| Formula | Case | Theory | Remark | Transition level above valence band of amorphous Al2O3 (0/-1) [eV] |
|---|---|---|---|---|
| V_O–F complex near the a-Al2O3/a-SiO2 interface | a-Al2O3 side of interface 1, d = 2.6 Å | r2SCAN | one site in one model; a metastable level in HSE06; the glass itself may hold the carrier; includes a wider rearrangement of the stack; the same calculation in HSE06 missed its lab check | 3.50 |